Computed values

Calculations on an isolated pair of neutral K and Zn atoms (lowest electronic state found, spin-unrestricted) with scalar-relativistic r²SCAN yield a difference between the numbers of majority- and minority-spin electrons at 1.8 Å of 1, a difference between the numbers of majority- and minority-spin electrons at 2 Å of 1, a difference between the numbers of majority- and minority-spin electrons at 2.2 Å of 1, a difference between the numbers of majority- and minority-spin electrons at 2.4 Å of 1, a difference between the numbers of majority- and minority-spin electrons at 2.6 Å of 1 and a difference between the numbers of majority- and minority-spin electrons at 2.8 Å of 1.

Calculations on outward diffusion of B at the Ru/Si-terminated CsCl-type RuSi(110) surface (1.4 B atoms/nm², from its most stable site up to 2.15 Å deep to that on the surface) with r²SCAN+rVV10 on rescaled rev-vdW-DF2 geometries (remark: not checked against measurements; a host atom moved far off its site) yield an energy barrier for the entire pathway, neglecting zero-point vibrational energy of 0.01 eV.

Calculations on gaseous Cu2(C10H21N2)2 (C10H21N2 has SMILES CCC(C)N=C(C)[N-]C(C)CC) (from the crystal with space group C2/c, 2 formula units per primitive cell, an ordered model of a disordered crystal) with rev-vdW-DF2 yield a dipole moment μ of 0.00 D, a mean r(Cu–N) of 1.878 Å and a mean bridged Cu-Cu distance of 2.411 Å.

With PBEsol ΔSCF on r²SCAN+rVV10 geometries, we obtain for an I atom (in HI2Si; bonded to Si; one of 2 alike) of reacted SiH2I2 (split into HI2Si (on O) and H (on Si)) on dried amorphous SiO2, with strained, exposed Si and 1.4 free OH per nm² (coverage 0.69 per nm²) (remark: its lab check passed, but had no case like this; one small patch, and a learned potential made the glass; the surface is metastable, as it has a lower form; other products may be lower) an I 3d5/2 BE (vs. E_vac of the adsorbate-free surface, one-point calibration to experiment) of 625.94 eV.

Calculations on an intermediate local minimum on the potential energy surface of the gas-phase protolysis TiBr4 + N2H4 → Ti(NH2NH)Br3 + HBr (S = 0, reacting bonds present: only the original H-N and the newly formed Ti-N) with PW6B95-D3(BJ)//ωB97X-D3(BJ) (remark: not checked against measurements) yield a ΔH(298 K) relative to separated reactants of -1.0 kJ mol⁻¹.

With r²SCAN + Kubo-Greenwood on PBEsol geometries, we obtain for antisite disorder in NiSi2 in Fm-3m (long-range order parameter 0.89, where 1 is ordered and 0 random, atoms at rest, averaged over directions) (remark: not checked against measurements; over 15% unsure, as the sampled cells differ) a residual resistivity ρ_0 of 67.8 μΩ cm.

With LAK on r²SCAN geometries, we obtain for an O atom (bonded to 1 In, 1 Ga and 1 Zn; 2.73 Å from the defect) at interstitial H (charge +1; as a hydroxyl; nearest metals Ga at 2.4 Å, Zn at 2.4 Å, Ga at 2.6 Å, In at 2.9 Å and Ga at 3.1 Å) in amorphous indium gallium zinc oxide with an atomic ratio of In:Ga:Zn = 1:3:6 (remark: such values missed their lab check; a learned potential made the glass) a NQCC C_Q for ¹⁷O of 5.15 MHz.

Calculations on W incorporated on the Ga sublattice (W_Ga) in β-gallia (Ga_oct site, q = +3, 1×10²⁰ defects cm⁻³, without phonon-electron scattering, cell with b < c < a) with PBEsol (partly with r²SCAN force constants) + T-matrix and Boltzmann transport (remark: the same calculation in r2SCAN missed its lab check on dopants that give free carriers; the defect's scattering is probably a little low; the change in the bonds probably reaches beyond the atoms calculated) yield a lattice thermal conductivity κ_lat in the [100] direction at 300 K of 7.68 W/(m K), a κ_ph (∥ b, T = 300 K) of 12.1 W/(m K) and a κ_ph (⊥ ab, T = 300 K) of 10.1 W/(m K).

With ωB97M-V//ωB97X-D3(BJ), we obtain for the gas-phase insertion SnCl4 + SiCl2 → Sn(SiCl3)Cl3 a ratio of the Eckart tunneling-corrected to the uncorrected rate constant for the highest TS at 100 °C of 1, a ratio of the Eckart tunneling-corrected to the uncorrected rate constant for the highest TS at 200 °C of 1, a ratio of the Eckart tunneling-corrected to the uncorrected rate constant for the highest TS at 300 °C of 1 and a ratio of the Eckart tunneling-corrected to the uncorrected rate constant for the highest TS at 400 °C of 1.

With LC-ωPBE-D3(BJ)/SMD//B3LYP-D4, we obtain for the aqueous cleavage of the V-O bond of VO(OH)2-OVO(OH)2 (a cluster model of V2O5) by acid hydrolysis with H3O⁺ (3 further explicit waters, etchant at 1 mol/L, hydrolysis) (remark: this method missed its lab check; probably too high, as the hydronium must stay beside the bond; the metal has fewer neighbors than in many solids, so may react far more easily than its film; the metal may hold too few waters; ωB97M-V's barriers on metals are below measured ones; forms with a further bridge, which can be much lower, were left out) a Gibbs energy of activation at 25 °C taken as the largest increase from the reactants or any preceding minimum of 68.6 kJ mol⁻¹ and a log10 of the reaction rate per bond in 1/s from the Eyring equation at 25 °C with 1 M etchant of 0.8.

Calculations on a Li–N defect pair (Li_Zn–N_O) in monoclinic IGZO (InGaZnO4) in P2/m, No. 10 (Ga and Zn ordered in rows, charge -1, spin 1/2, on the O site with 2 Ga and 2 Zn at a mean 2.03 Å, about Cs symmetry, nucleus: N with 2 Ga at 1.90 Å and 1 Zn at 1.96 Å, part of the defect and with the most spin) with r²SCAN on HSE06 geometries yield a quadrupolar coupling constant C_Q for nitrogen-14 of 4.14 MHz and a ∫(ρ↑ − ρ↓) dV over the atom's Voronoi cell of 0.865 electrons.

With r²SCAN+rVV10, we obtain for the removal of one surface atom as GaCl3(g) on initially bare GaN(10-10), after replacing 2.0 N per nm² by 3 Cl each (0.99 nm² cell) (remark: not checked against measurements; an upper bound) an energy of removal at the most favourable site found, using surface ligands where any are needed of 5.00 eV.